DFT results

1. film of crystalline TiN on a-HfO$_2$, with 2 O/nm² at the interface: r2SCAN meta-GGA (remark: a learned potential made the glass) work function of the parted electrode 4.627 eV, unrelaxed work of separation 3.225 J/m²
2. In0.4375Ga0.5625As/In0.375Al0.625As on AlP0.6875Sb0.3125(001): HSE06 + SOC electron barrier from the first layer into the second 0.633 eV, hole barrier from the first layer into the second 0.358 eV, calculated first layer's gap 0.774 eV, calculated second layer's gap 1.765 eV
3. amorphous Si0.9Sn0.1O2 on GaN: r2SCAN meta-GGA (remark: a learned potential made the glass) insulator density 2.541 g/cm³, insulator's optical permittivity 2.222
4. cubic LaN(100)/antifluorite Mg$_2$Si(111) stack: r2SCAN+rVV10 with HSE06 band edges valence offset (film less substrate) -0.98 eV, conduction offset (film less substrate) -0.88 eV
5. film of perovskite Ti$_3$AlC(110) on ilmenite-type CaSnO$_3$(01$\bar{1}$2): r2SCAN+rVV10 (remark: this method failed a lab check: work of separation) work of separation 3.43 J/m²
6. CdTe(110) covered by YSn$_3$: r2SCAN meta-GGA interface energy -0.46 J/m²
7. Ni(111)/calcite-type MgCO$_3$(10$\bar{1}$4): r2SCAN+rVV10 with HSE06 band edges electron barrier 2.79 eV
8. monoclinic XeF$_3$(010)/tetragonal HgCdTe$_2$(100) [zincblende (110)] stack: r2SCAN+rVV10 with HSE06 band edges valence offset (film less substrate) -1.65 eV, conduction offset (film less substrate) 2.15 eV
9. film of orthorhombic PtSi(101) on rhombohedral Ba$_2$NF(0001): r2SCAN+rVV10 (remark: this method failed a lab check: work of separation) work of separation 0.96 J/m²
10. Au(001)/GaAs(001) interface with In on the Ga site, 1.56×10¹⁴ cm⁻²: HSE06 hybrid DFT (remark: a coarse k-mesh; an idealized interface; the same calculation in r2SCAN failed its lab check on Si and Ge) shift of the electron barrier (doped less clean) 0.02 eV
11. film of β-W(100) on hexagonal BN(0001): r2SCAN+rVV10 shortest distance across 2.66 Å, interface dipole 1.27 eV
12. film of hexagonal Cr$_2$AlC(0001) on trigonal Sc$_2$C(0001): r2SCAN+rVV10 work of separation 3.20 J/m², shortest distance across 2.72 Å, contact potential 0.44 eV
13. AgMg(110)/scheelite-type CaMoO$_4$(112): r2SCAN+rVV10 spacing 1.18 Å
14. CoSi2 on AlGaAs2(001): r2SCAN with HSE06 band edges (remark: this method failed a lab check: a barrier's change between two contacts on one III–V crystal; this method failed a lab check: a barrier's change between two nitrides or other such compounds on Si or Ge) electron barrier 1.00 eV, hole barrier 0.73 eV
15. Si→Te substitution at the TiSi(010)/Si(110) junction interface, 1.59×10¹⁴ cm⁻²: r2SCAN meta-GGA (remark: an idealized interface; this method failed its lab check) electron barrier 0.17 eV, hole barrier 0.61 eV
16. rhombohedral RbYS$_2$(0001)/rhombohedral NaHoS$_2$(0001) stack: r2SCAN+rVV10 with HSE06 band edges (remark: 4f levels left out) valence offset (film less substrate) -0.09 eV, conduction offset (film less substrate) 0.02 eV